Calculated properties

Crystal & Space group & Case & Functional & Remark & Result \\
\hline
LuBiO4 & P21/c & -0.5% uniaxial strain along [001] & HSE06 & - & longest distance from Bi to its first shell of neighbours 2.116 Å \\
monoclinic cesium bismuth telluride (CsBi4Te6) & C2/m & (100)-plane biaxial strain: +1% & HSE06 & - & longest distance from Bi to its first shell of neighbours 3.568 Å; strain normal to the (100) plane -0.430 % \\
monoclinic bismuth triselenide (Bi2Se3) & C2/m & at a pressure of 1 GPa & HSE06+D3 & - & longest distance from Bi to its first shell of neighbours 3.053 Å; change in volume -5.182 % \\
orthorhombic Li12As2BiP & Imm2 & - & r2SCAN & - & longest distance from Bi to its first shell of neighbours 2.941 Å \\
Cs2AuBi & Cmcm & -1.5% biaxial strain in the (100) plane & HSE06 & - & longest distance from Bi to its first shell of neighbours 2.741 Å; strain normal to the (100) plane 0.767 % \\
monoclinic bismuth trioxide & - & -1% uniaxial strain parallel to [100] & r2SCAN & - & longest distance from Bi to its first shell of neighbours 2.782 Å; mean transverse strain 0.439 % \\
In4P2BiSb & Pmm2 & -1.5% uniaxial strain along [100] & r2SCAN & - & longest distance from Bi to its first shell of neighbours 2.855 Å; mean transverse strain 0.400 % \\
triclinic bismuth diselenide (BiSe2) & P-1 & at a pressure of 3 GPa & rVV10 & - & longest distance from Bi to its first shell of neighbours 3.325 Å; change in volume -9.541 % \\
orthorhombic LaAuSbBi & Pmm2 & - & r2SCAN & - & longest distance from Bi to its first shell of neighbours 3.499 Å \\
orthorhombic bismuth niobate (BiNbO4) & Cmc21 & - & HSE06 & - & longest distance from Bi to its first shell of neighbours 2.791 Å \\
monoclinic Bi2Te3O10 & C2/c & (001)-plane biaxial strain: -2.25% & r2SCAN & - & longest distance from Bi to its first shell of neighbours 2.557 Å; strain normal to the (001) plane 1.185 % \\
monoclinic ScBiO3 & Cc & +1.5% uniaxial strain parallel to [001] & PBEsol & - & longest distance from Bi to its first shell of neighbours 2.470 Å; mean transverse strain -0.420 % \\
monoclinic AgSnBi2Te4 & P2/m & at a pressure of 2 GPa & r2SCAN & - & longest distance from Bi to its first shell of neighbours 3.193 Å; change in volume -3.714 % \\
monoclinic Bi2Sb2STe5 & P2/m & (001)-plane biaxial strain: +1% & HSE06+D3 & - & longest distance from Bi to its first shell of neighbours 3.179 Å; strain normal to the (001) plane -1.043 % \\
Bi2Te3 & Fdd2 & +2% biaxial strain in the (100) plane & PBEsol & - & longest distance from Bi to its first shell of neighbours 3.327 Å; strain normal to the (100) plane -1.701 % \\
bismuthinite (Bi2S3) & Pnma & -2% uniaxial strain along [001] & r2SCAN+D3(BJ) & - & longest distance from Bi to its first shell of neighbours 3.409 Å; mean transverse strain 0.558 % \\
orthorhombic Sr2ZnPBi & Cmc21 & at a pressure of 4 GPa & r2SCAN & - & longest distance from Bi to its first shell of neighbours 3.342 Å; change in volume -8.108 % \\
monoclinic Ge2Bi2Te5 & Cm & (100)-plane biaxial strain: +1.6% & HSE06 & - & longest distance from Bi to its first shell of neighbours 3.399 Å; strain normal to the (100) plane -0.668 % \\
orthorhombic Sc8AsPBi6 & Immm & - & r2SCAN & - & longest distance from Bi to its first shell of neighbours 3.104 Å \\
Au6Sn2Bi3Sb & Amm2 & -1.6% uniaxial strain along [001] & r2SCAN & - & longest distance from Bi to its first shell of neighbours 3.047 Å; mean transverse strain 0.273 % \\
orthorhombic Cu3In2Bi & Amm2 & at a pressure of 5 GPa & r2SCAN & - & longest distance from Bi to its first shell of neighbours 2.996 Å; change in volume -6.979 % \\
low-temperature monoclinic barium bismuthate & P21/c & (001)-plane biaxial strain: +1% & r2SCAN & - & longest distance from Bi to its first shell of neighbours 2.325 Å; strain normal to the (001) plane -0.701 % \\
orthorhombic Ba2Bi2O5 & Ima2 & (001)-plane biaxial strain: -1.5% & HSE06 & doubtful: two programs disagree under PBEsol & longest distance from Bi to its first shell of neighbours 2.660 Å \\
monoclinic AgBi2S3Cl & P21/m & (001)-plane biaxial strain: +2% & PBEsol & - & longest distance from Bi to its first shell of neighbours 3.257 Å; strain normal to the (001) plane -2.287 % \\